Calculations on orthorhombic Fe5Si (Cmmm) with DFT-r2SCAN (remark: doubtful: it relaxed to a cell whose proportions differ from the given one's by over 8%) yield a longitudinal acoustic velocity (polycrystalline average) of 5.364 km s⁻¹, a polycrystalline transverse sound velocity of 2.295 km s⁻¹ and a Debye temperature derived from elastic moduli of 341.7 K.